Compound, Space group, Theory, Cell volume per atom [A^3/atom]
Ca4LaYSe6, C2/m, GGA-PBEsol, 25.1
Zr₂V₂W₃, R-3m, r2SCAN meta-GGA, 16.6